Calculated properties

Q: What does r2SCAN meta-GGA give for N on O's site in amorphous In-Ga oxide (In:Ga = 1:5) (at an O site originally bonded to Ga at 1.87 Å, Ga at 1.89 Å, In at 2.13 Å) (remark: a learned potential made the glass; not checked against measurements, and a related check on crystals missed; one site in one model)?
A: The energy change on filling the oxygen vacancy from ½N2 (charge 0 before and -1 after, Fermi level at the conduction band edge, negative if favourable) is -0.69 eV.

Task: estimate the HSE06 hybrid DFT result for nitrogen substituting for oxygen in amorphous indium gallium zinc oxide (In:Ga:Zn = 3:2:1) (O site with Ga–O = 1.84 Å and In–O = 2.08, 2.11 Å before defect formation) (remark: a learned potential made the glass; not checked against measurements, and a related check on crystals missed; one site in one model).
Answer: energy change on filling the oxygen vacancy from ½N2 (charge 0 before and -1 after, Fermi level at the conduction band edge, negative if favourable) 0.96 eV and energy change on filling the oxygen vacancy from ½N2 (charge +2 before and -1 after, Fermi level at the conduction band edge, negative if favourable) 1.59 eV

Q: What does HISS give for Cl on O's site in amorphous InGaZnO4 (cooled at 270 K/ps) (at an O site originally bonded to Zn at 1.89 Å, Zn at 1.95 Å, Zn at 2.10 Å, In at 2.17 Å) (remark: a learned potential made the glass; not checked against measurements; one site in one model; includes a lasting rearrangement of the glass)?
A: The energy change on filling the oxygen vacancy from ½Cl2 (charge 0 before and +1 after, Fermi level at the conduction band edge, negative if favourable) is -2.62 eV and the energy change on filling the oxygen vacancy from ½Cl2 (charge +2 before and +1 after, Fermi level at the conduction band edge, negative if favourable) is -3.71 eV.

Q: What does HSE06 (relaxed in HSE06) give for Cl_O in a-In2O3 (averaged over sites) (remark: a learned potential made the glass; not checked against measurements; the sites that gave a value needn't be typical)?
A: The energy change on filling the oxygen vacancy from ½Cl2 (charge +2 before and +1 after, Fermi level at the conduction band edge, negative if favourable) is -0.95 eV.

Task: estimate the HISS result for fluorine substituting for oxygen in amorphous indium gallium zinc oxide (In:Ga:Zn = 4:1:1) (O site, original bond lengths 2.02 Å (Zn) and 2.16, 2.16, 2.39 Å (In)) (remark: a learned potential made the glass; not checked against measurements; one site in one model).
Answer: energy change on filling the oxygen vacancy from ½F2 (charge 0 before and +1 after, Fermi level at the conduction band edge, negative if favourable) -4.93 eV and energy change on filling the oxygen vacancy from ½F2 (charge +2 before and +1 after, Fermi level at the conduction band edge, negative if favourable) -4.97 eV

Task: estimate the HISS result for fluorine substituting for oxygen in amorphous indium gallium zinc oxide (In:Ga:Zn = 2:1:2) (O site originally coordinated by two Zn at 2.03 and 2.08 Å and two In at 2.11 and 2.25 Å) (remark: a learned potential made the glass; not checked against measurements; one site in one model; includes a lasting rearrangement of the glass).
Answer: energy change on filling the oxygen vacancy from ½F2 (charge 0 before and +1 after, Fermi level at the conduction band edge, negative if favourable) -4.60 eV and energy change on filling the oxygen vacancy from ½F2 (charge +2 before and +1 after, Fermi level at the conduction band edge, negative if favourable) -4.24 eV

Q: What does HSE06 hybrid DFT give for chlorine substituting for oxygen in amorphous indium gallium zinc oxide (In:Ga:Zn = 1:3:2) (O site with Ga–O = 1.85 Å and In–O = 2.09, 2.09 Å before defect formation) (remark: a learned potential made the glass; not checked against measurements; one site in one model)?
A: The energy change on filling the oxygen vacancy from ½Cl2 (charge 0 before and +1 after, Fermi level at the conduction band edge, negative if favourable) is -0.78 eV and the energy change on filling the oxygen vacancy from ½Cl2 (charge +2 before and +1 after, Fermi level at the conduction band edge, negative if favourable) is -0.99 eV.

Task: estimate the HSE06 hybrid DFT result for chlorine substituting for oxygen in amorphous indium gallium zinc oxide (In:Ga:Zn = 1:4:1) (at the oxygen site whose three bonds to gallium measured 1.83, 1.92 and 2.15 Å before defect formation) (remark: a learned potential made the glass; not checked against measurements; one site in one model).
Answer: energy change on filling the oxygen vacancy from ½Cl2 (charge 0 before and +1 after, Fermi level at the conduction band edge, negative if favourable) -1.56 eV and energy change on filling the oxygen vacancy from ½Cl2 (charge +2 before and +1 after, Fermi level at the conduction band edge, negative if favourable) -1.87 eV

Q: What does HSE06 (relaxed in HSE06) give for N_O in amorphous Ga-Zn oxide (Ga:Zn = 5:1) (O site originally coordinated by two Ga at 1.90 and 1.92 Å and two Zn at 2.01 and 2.12 Å) (remark: a learned potential made the glass; not checked against measurements, and a related check on crystals missed; one site in one model)?
A: The energy change on filling the oxygen vacancy from ½N2 (charge 0 before and -1 after, Fermi level at the conduction band edge, negative if favourable) is -0.76 eV and the energy change on filling the oxygen vacancy from ½N2 (charge +2 before and -1 after, Fermi level at the conduction band edge, negative if favourable) is -2.49 eV.

Q: What does HISS give for N_O in amorphous In-Ga oxide (In:Ga = 1:2) (O site originally coordinated by two Ga at 1.84 and 1.88 Å and one In at 2.17 Å) (remark: a learned potential made the glass; not checked against measurements, and a related check on crystals missed; one site in one model)?
A: The energy change on filling the oxygen vacancy from ½N2 (charge 0 before and -1 after, Fermi level at the conduction band edge, negative if favourable) is -1.08 eV and the energy change on filling the oxygen vacancy from ½N2 (charge +2 before and -1 after, Fermi level at the conduction band edge, negative if favourable) is -0.19 eV.

Q: What does DD-PBE0 give for Cl on O's site in amorphous In-Ga-Zn oxide (In:Ga:Zn = 1:1:4) (at an O site originally bonded to Ga at 1.84 Å, Zn at 1.99 Å, In at 2.18 Å, Zn at 2.25 Å) (remark: a learned potential made the glass; not checked against measurements; one site in one model)?
A: The energy change on filling the oxygen vacancy from ½Cl2 (charge 0 before and +1 after, Fermi level at the conduction band edge, negative if favourable) is -1.48 eV and the energy change on filling the oxygen vacancy from ½Cl2 (charge +2 before and +1 after, Fermi level at the conduction band edge, negative if favourable) is -2.65 eV.

Q: What does HSE06 (relaxed in HSE06) give for nitrogen substituting for oxygen in amorphous indium gallium zinc oxide (In:Ga:Zn = 3:1:1) (averaged over sites) (remark: a learned potential made the glass; not checked against measurements, and a related check on crystals missed; the sites that gave a value needn't be typical)?
A: The energy change on filling the oxygen vacancy from ½N2 (charge +2 before and -1 after, Fermi level at the conduction band edge, negative if favourable) is 1.26 eV.

Q: What does HSE06 hybrid DFT give for fluorine substituting for oxygen in amorphous indium gallium zinc oxide (In:Ga:Zn = 1:2:1) (oxygen position formerly bound to two gallium atoms at 1.84 and 1.93 Å, indium at 2.10 Å and zinc at 2.30 Å) (remark: a learned potential made the glass; not checked against measurements; one site in one model)?
A: The energy change on filling the oxygen vacancy from ½F2 (charge 0 before and +1 after, Fermi level at the conduction band edge, negative if favourable) is -3.59 eV and the energy change on filling the oxygen vacancy from ½F2 (charge +2 before and +1 after, Fermi level at the conduction band edge, negative if favourable) is -4.33 eV.

Task: estimate the HSE06 hybrid DFT result for F_O in amorphous In-Zn oxide (In:Zn = 2:1) (O site, first-shell In at 2.05, 2.10, 2.20 and 2.34 Å in the undefected cell) (remark: a learned potential made the glass; not checked against measurements; one site in one model).
Answer: energy change on filling the oxygen vacancy from ½F2 (charge 0 before and +1 after, Fermi level at the conduction band edge, negative if favourable) -5.10 eV and energy change on filling the oxygen vacancy from ½F2 (charge +2 before and +1 after, Fermi level at the conduction band edge, negative if favourable) -3.42 eV

Q: What does r2SCAN meta-GGA give for Cl on O's site in amorphous In-Ga-Zn oxide (In:Ga:Zn = 2:3:1) (at an O site originally bonded to Ga at 1.85 Å, Ga at 2.02 Å, In at 2.09 Å) (remark: a learned potential made the glass; not checked against measurements; one site in one model)?
A: The energy change on filling the oxygen vacancy from ½Cl2 (charge 0 before and +1 after, Fermi level at the conduction band edge, negative if favourable) is -1.97 eV and the energy change on filling the oxygen vacancy from ½Cl2 (charge +2 before and +1 after, Fermi level at the conduction band edge, negative if favourable) is -1.25 eV.

Task: estimate the HSE06 (relaxed in HSE06) result for F_O in amorphous Ga-Zn oxide (Ga:Zn = 2:1) (at the oxygen site whose three bonds to gallium measured 1.85, 1.90 and 1.90 Å before defect formation) (remark: a learned potential made the glass; not checked against measurements; one site in one model).
Answer: energy change on filling the oxygen vacancy from ½F2 (charge 0 before and +1 after, Fermi level at the conduction band edge, negative if favourable) -3.19 eV and energy change on filling the oxygen vacancy from ½F2 (charge +2 before and +1 after, Fermi level at the conduction band edge, negative if favourable) -4.75 eV

Q: What does r2SCAN meta-GGA give for F_O in amorphous In-Zn oxide (In:Zn = 1:3) (site: O, original first shell: 3 Zn at 1.98/2.03/2.04 Å + 1 In at 2.06 Å) (remark: a learned potential made the glass; not checked against measurements; one site in one model)?
A: The energy change on filling the oxygen vacancy from ½F2 (charge 0 before and +1 after, Fermi level at the conduction band edge, negative if favourable) is -4.94 eV and the energy change on filling the oxygen vacancy from ½F2 (charge +2 before and +1 after, Fermi level at the conduction band edge, negative if favourable) is -3.90 eV.

Q: What does HSE06 (relaxed in HSE06) give for N_O in a-Ga2O3 (at the oxygen site whose three bonds to gallium measured 1.85, 1.85 and 1.96 Å before defect formation) (remark: a learned potential made the glass; not checked against measurements, and a related check on crystals missed; one site in one model)?
A: The energy change on filling the oxygen vacancy from ½N2 (charge 0 before and -1 after, Fermi level at the conduction band edge, negative if favourable) is 0.14 eV and the energy change on filling the oxygen vacancy from ½N2 (charge +2 before and -1 after, Fermi level at the conduction band edge, negative if favourable) is -1.25 eV.

Q: What does r2SCAN meta-GGA give for F_O in amorphous In-Zn oxide (In:Zn = 1:5) (site: O, original first shell: 3 Zn at 2.02/2.04/2.05 Å + 1 In at 2.30 Å) (remark: a learned potential made the glass; not checked against measurements; one site in one model)?
A: The energy change on filling the oxygen vacancy from ½F2 (charge 0 before and +1 after, Fermi level at the conduction band edge, negative if favourable) is -5.11 eV and the energy change on filling the oxygen vacancy from ½F2 (charge +2 before and +1 after, Fermi level at the conduction band edge, negative if favourable) is -4.53 eV.

Task: estimate the HSE06 hybrid DFT result for N on O's site in amorphous In-Ga-Zn oxide (In:Ga:Zn = 1:1:2) (mean over 3 sites with 1 In + 1 Ga + 2 Zn around the replaced O) (remark: a learned potential made the glass; not checked against measurements, and a related check on crystals missed).
Answer: energy change on filling the oxygen vacancy from ½N2 (charge 0 before and -1 after, Fermi level at the conduction band edge, negative if favourable) 0.03 eV and energy change on filling the oxygen vacancy from ½N2 (charge +2 before and -1 after, Fermi level at the conduction band edge, negative if favourable) -0.42 eV

Task: estimate the DD-PBE0 result for nitrogen substituting for oxygen in amorphous indium gallium zinc oxide (In:Ga:Zn = 5:1:6) (site: O, original first shell: 3 Zn at 1.94/1.97/2.03 Å + 1 In at 2.10 Å) (remark: a learned potential made the glass; not checked against measurements, and a related check on crystals missed; one site in one model).
Answer: energy change on filling the oxygen vacancy from ½N2 (charge 0 before and -1 after, Fermi level at the conduction band edge, negative if favourable) 0.84 eV and energy change on filling the oxygen vacancy from ½N2 (charge +2 before and -1 after, Fermi level at the conduction band edge, negative if favourable) 0.84 eV

Task: estimate the HSE06 (relaxed in HSE06) result for fluorine substituting for oxygen in amorphous indium gallium zinc oxide (In:Ga:Zn = 5:1:3) (O site with Zn–O = 1.99 Å and In–O = 2.05, 2.09 Å before defect formation) (remark: a learned potential made the glass; not checked against measurements; one site in one model).
Answer: energy change on filling the oxygen vacancy from ½F2 (charge 0 before and +1 after, Fermi level at the conduction band edge, negative if favourable) -4.37 eV and energy change on filling the oxygen vacancy from ½F2 (charge +2 before and +1 after, Fermi level at the conduction band edge, negative if favourable) -4.45 eV

Q: What does DD-PBE0 give for nitrogen substituting for oxygen in amorphous indium gallium zinc oxide (In:Ga:Zn = 2:1:1) (O site, first-shell In at 2.10, 2.17, 2.19 and 2.38 Å in the undefected cell) (remark: a learned potential made the glass; not checked against measurements, and a related check on crystals missed; one site in one model)?
A: The energy change on filling the oxygen vacancy from ½N2 (charge 0 before and -1 after, Fermi level at the conduction band edge, negative if favourable) is -0.39 eV and the energy change on filling the oxygen vacancy from ½N2 (charge +2 before and -1 after, Fermi level at the conduction band edge, negative if favourable) is -1.86 eV.

Q: What does r2SCAN meta-GGA give for F on O's site in amorphous Ga-Zn oxide (Ga:Zn = 1:1) (at an O site originally bonded to Ga at 1.92 Å, Ga at 1.96 Å, Zn at 2.00 Å, Zn at 2.21 Å) (remark: a learned potential made the glass; not checked against measurements; one site in one model)?
A: The energy change on filling the oxygen vacancy from ½F2 (charge 0 before and +1 after, Fermi level at the conduction band edge, negative if favourable) is -4.96 eV and the energy change on filling the oxygen vacancy from ½F2 (charge +2 before and +1 after, Fermi level at the conduction band edge, negative if favourable) is -5.29 eV.

Task: estimate the r2SCAN meta-GGA result for F_O in amorphous Ga-Zn oxide (Ga:Zn = 1:5) (O site, first-shell Zn at 1.89, 1.94, 1.96 and 2.19 Å in the undefected cell) (remark: a learned potential made the glass; not checked against measurements; one site in one model).
Answer: energy change on filling the oxygen vacancy from ½F2 (charge 0 before and +1 after, Fermi level at the conduction band edge, negative if favourable) -4.07 eV and energy change on filling the oxygen vacancy from ½F2 (charge +2 before and +1 after, Fermi level at the conduction band edge, negative if favourable) -4.40 eV

Task: estimate the HSE06 (relaxed in HSE06) result for fluorine substituting for oxygen in amorphous indium gallium zinc oxide (In:Ga:Zn = 2:1:3) (O site originally coordinated by two Zn at 1.98 and 2.02 Å and two In at 2.07 and 2.23 Å) (remark: a learned potential made the glass; not checked against measurements; one site in one model).
Answer: energy change on filling the oxygen vacancy from ½F2 (charge 0 before and +1 after, Fermi level at the conduction band edge, negative if favourable) -4.07 eV and energy change on filling the oxygen vacancy from ½F2 (charge +2 before and +1 after, Fermi level at the conduction band edge, negative if favourable) -5.32 eV

Task: estimate the DD-PBE0 result for F_O in amorphous In-Ga oxide (In:Ga = 2:1) (O site, first-shell In at 2.08, 2.14, 2.15 and 2.40 Å in the undefected cell) (remark: a learned potential made the glass; not checked against measurements; one site in one model).
Answer: energy change on filling the oxygen vacancy from ½F2 (charge 0 before and +1 after, Fermi level at the conduction band edge, negative if favourable) -4.51 eV and energy change on filling the oxygen vacancy from ½F2 (charge +2 before and +1 after, Fermi level at the conduction band edge, negative if favourable) -4.83 eV

Task: estimate the DD-PBE0 result for fluorine substituting for oxygen in amorphous indium gallium zinc oxide (In:Ga:Zn = 3:1:2) (O site with Ga–O = 1.80 Å and In–O = 2.07, 2.24 Å before defect formation) (remark: a learned potential made the glass; not checked against measurements; one site in one model).
Answer: energy change on filling the oxygen vacancy from ½F2 (charge 0 before and +1 after, Fermi level at the conduction band edge, negative if favourable) -4.10 eV and energy change on filling the oxygen vacancy from ½F2 (charge +2 before and +1 after, Fermi level at the conduction band edge, negative if favourable) -4.42 eV

Task: estimate the DD-PBE0 result for Cl_O in amorphous In-Zn oxide (In:Zn = 5:1) (at the oxygen site whose three bonds to indium measured 2.04, 2.11 and 2.15 Å before defect formation) (remark: a learned potential made the glass; not checked against measurements; one site in one model).
Answer: energy change on filling the oxygen vacancy from ½Cl2 (charge 0 before and +1 after, Fermi level at the conduction band edge, negative if favourable) -2.02 eV and energy change on filling the oxygen vacancy from ½Cl2 (charge +2 before and +1 after, Fermi level at the conduction band edge, negative if favourable) -2.01 eV

Task: estimate the DD-PBE0 result for N_O in amorphous In-Zn oxide (In:Zn = 1:1) (O site, original bond lengths 1.93 Å (Zn) and 2.11, 2.13, 2.62 Å (In)) (remark: a learned potential made the glass; not checked against measurements, and a related check on crystals missed; one site in one model).
Answer: energy change on filling the oxygen vacancy from ½N2 (charge 0 before and -1 after, Fermi level at the conduction band edge, negative if favourable) 0.59 eV and energy change on filling the oxygen vacancy from ½N2 (charge +2 before and -1 after, Fermi level at the conduction band edge, negative if favourable) 0.01 eV